| formula | space group | method | result |
|---|---|---|---|
| CuAsO | Pnma | DFT (LDA) | density of states within about 0.4 eV of the Fermi energy 0.161 states/eV per atom |
| ScLaAl2O6 | #164 | DFT-PBE | average electron effective mass 0.41 m_e |